| Compound | Theory | Remark | Electron barrier [eV] | Hole barrier [eV] | lab value |
|---|---|---|---|---|---|
| ZnSe(110)/NiSi interface | r²SCAN with HSE06 band edges | this method failed a lab check: a barrier's change between two contacts on one III–V crystal; this method failed a lab check: a barrier's change between two nitrides or other such compounds on Si or Ge | 0.87 | 1.42 | - |
| R-3m Ti5Al2C3(0001) on Fm-3m HfO2(111) | r²SCAN+rVV10 with HSE06 band edges | this method failed a lab check: a barrier's change between two metals on one substrate | 1.00 | 4.43 | - |
| Nb3Rh on O-terminated diamond(111) | r²SCAN with HSE06 band edges | this method failed its lab check | 3.48 | 1.81 | - |
| Si(111)/NbH2 interface | r²SCAN with HSE06 band edges | this method failed its lab check | 0.31 | 0.81 | - |
| tetragonal YSi2(103) contact on orthorhombic GeSe(100) | r²SCAN+rVV10 with HSE06 band edges | this method failed a lab check: a barrier's change between two metals on one substrate | 0.66 | 0.67 | - |
| cubic TiW(100) [bcc (100)] contact on monoclinic MnPS3(001) | r²SCAN+rVV10 with HSE06 band edges | this method failed a lab check: a barrier's change between two metals on one substrate | 1.13 | 1.86 | - |
| Fm-3m Cu(111) on P-31m BaSb2O6(11-20) | r²SCAN+rVV10 with HSE06 band edges | this method failed a lab check: a barrier's change between two metals on one substrate | 1.37 | 3.49 | - |
| P21/m NbSe3(001) on F-43m SiGe(110) | r²SCAN+rVV10 with HSE06 band edges | this method failed a lab check: a barrier's change between two metals on one substrate | 0.39 | 0.62 | - |
| Pb(110) contact to monolayer phosphorene | r²SCAN+rVV10 with HSE06 band edges | this method failed a lab check: a barrier's change between two contacts, against spectra | 0.429 | 1.089 | - |
| diamond(100)/Al interface | r²SCAN with HSE06 band edges | this method failed its lab check | 4.45 | 0.85 | Al on C (diamond): Schottky barrier for holes 1.95 eV (p-type) |
| rhombohedral PdCoO2(0001) contact on orthorhombic Ta3N5(001) | r²SCAN+rVV10 with HSE06 band edges | this method failed a lab check: a barrier's change between two metals on one substrate | 0.48 | 1.75 | - |
| Ge(111)/ScNi2Ga interface | r²SCAN with HSE06 band edges | this method failed its lab check | 0.37 | 0.28 | - |